First-principles data

MoO2Cl2 adsorbed on a full inhibitor layer of trimethoxy(propyl)silane (bound by Si(nPr)(OMe)3 + H* → SiC5H13O2* + CH4O; 0.7 per nm²) on methylated amorphous SiO2 (a model of SiOCH), with 2.8 Si-CH3 and 1.4 OH per nm² (1.45 nm² cell, gas at 10 Pa) was studied in transition-state theory on ωB97M-V//r2SCAN+rVV10 (remark: not checked against measurements; one patch of a glass that a learned potential made; the slab may have a lower form; with estimated vibrations), where its log10(equilibrium coverage) of the molecularly adsorbed species at 400 °C, as a fraction of sites and with reactions neglected equals -9.9.